Formula  System  Method  Remark  Mean ICOHP of the intact back bonds to Si, Ti before the modification (surface Si bonded to 1 Cl of the added atoms) [eV]  Mean ICOHP of the intact back bonds to Si, Ti after the modification (surface Si bonded to 1 Cl of the added atoms) [eV]
rearranged form of bare C54-TiSi2(001), after adsorbing 11.5 Cl per nm²  A = 1.57 nm² per surface cell  r²SCAN+rVV10  a rebuilt layer, which a real surface needn't reach; from a provisional projection  -3.22  -2.46